Calculations on one N2 molecule in amorphous SiO2 with r2SCAN+rVV10 (remark: a learned potential made the glass) yield a median permeation activation energy E_P (5 cells, maximum along the most favorable pathway through the glass, measured from the free gas) of 0.79 eV, a ZPVE-corrected permeation energy barrier (top of the easiest percolation path through the glass, free gas taken as zero, median over 5 cells) of 0.84 eV, a median diffusion barrier over 5 cells (highest point on the lowest-barrier path through the glass, relative to the lowest-energy site) of 1.07 eV and a ZPVE-corrected diffusion energy barrier (top of the easiest percolation path through the glass, lowest-energy site taken as zero, median over 5 cells) of 1.10 eV.